Computed values

the CsCl-type NiAl(110) / 4 atomic planes of hcp Ru(0001) / CsCl-type NiAl(110) junction, listed from the bottom up, matched at 7:13:7 surface cells, strained by up to 1.4%, close-packed rows parallel
functional: r2SCAN
remark: an idealized interface
net Bader charge per unit area on the bottom NiAl layer: 5.2 e/nm²
ruthenium net Bader charge per unit area: -10.5 e/nm²
net Bader charge per area of the upper NiAl: 5.2 e/nm²